DFT results

GaAl2P3 (I-4m2) | HSE06@PBE | calculated bandgap energy 2.3 eV
YZnPb (F-43m), in the YAuPb lattice | LDA | calculated bandgap energy 0.0 eV
antifluorite Mg2Sn | r2SCAN | calculated bandgap energy 0.2 eV [lab value: band gap = 0.21 eV (antifluorite, 298 K)]
Hf2Pd (I4/mmm) | PBE+SOC | calculated bandgap energy 0.0 eV